formula	symmetry	method	remark	result
Mg2RuSn	F-43m	DFT-r2SCAN	-	transport spin polarisation P_t (negative for minority spin) 0.00 %; minimum plasma frequency over all directions 5.45 eV; largest principal value of the plasma frequency tensor 5.45 eV; ρλ product 10.0 10⁻¹⁶ Ω m²; ρ_0λ along the optimal transport axis 10.0 10⁻¹⁶ Ω m²; (ρλ)_max (worst axis) 10.0 10⁻¹⁶ Ω m²
perovskite calcium titanate	No. 62	DFT-HSE06	-	κ_L along the highest-κ_L direction (HSE06, 300 K) 3.19 W/m-K
Rb2Zn3SiAs4	C222	r²SCAN+rVV10	-	E_form -0.45 eV/atom
TbPt2Cu3	No. 191	DFT-r2SCAN	4f moments left out	magnetization M 0.00 μ_B/atom
TlTiSbO6	No. 149	r²SCAN+U+rVV10	-	modulus of elasticity in shear 60 GPa; modulus of elasticity in tension 161 GPa
HfZr2Bi3	No. 63	DFT-r2SCAN	-	E_form -0.41 eV/atom
Ti3TaN2	No. 63	r²SCAN, for the best-conducting or the mean polarisation	above a zero of ε1 at 1.48 eV that is too damped to count	lowest plasmon energy ħω_p (highest-conductivity or averaged polarization) 14.94 eV
ordered CuIn0.5Ga0.5S2	No. 121	r²SCANh	-	magnetization M 0.00 μ_B/atom
ScTi3N4	No. 166	DFT-r2SCAN	-	fully quasi-harmonic mean linear thermal expansivity at T = 300 K computed with r2SCAN 7.6 ppm/°C; degree of cancellation of the positive thermal expansivity contribution by negative-γ phonon modes at T = 300 K (r2SCAN meta-GGA) 0.00 %
SnSi2Te6	No. 15	r²SCAN+rVV10	-	V/N 34.4 Å3/atom
ZnSiO3	Cmme	DFT-HSE06	-	magnetization M 0.00 μ_B/atom
K2AuGa	R3m	r²SCAN, for the best-conducting or the mean polarisation	-	lowest plasmon energy ħω_p (highest-conductivity or averaged polarization) 4.33 eV